DFT results

Q: What does r²SCAN ΔSCF on r²SCAN+rVV10 geometries give for a surface Cu atom (bonded to 9 Cu, and to Cl of the adsorbate; level with the adsorbate-free surface's top heavy atom; one of 2 alike) beside intact adsorbed CCl4 on pristine copper (111) substrate (θ = 1.14 nm⁻²) (remark: its lab check passed, but had no case like this; at best metastable, as a reacted form is lower)?
A: The Cu 2p3/2 core-level binding energy relative to E_F (calibrated against one experimental peak) is 932.63 eV, the Cu 2p3/2 BE shift from the substrate signal is -0.17 eV, the Cu 2p3/2 initial-state shift vs. the substrate line is -0.26 eV and the screening component of the substrate-referenced copper 2p3/2 binding-energy shift is 0.09 eV.